SevenNet-l3i5+D3(BJ) (machine-learned potential) predicts that tin replacing gallium (site 2 of 2) in Sc2InGa2N5 [R3m, #160] (1 in every 8 substituted) has a substitution energy of 0.99 eV.

MACE-MPA-0 (machine-learned potential) gives sulfur replacing nitrogen (site 5 of 5) in YSc3InN5 [R3m, #160] (1 in every 20 substituted) a substitution energy of 0.56 eV.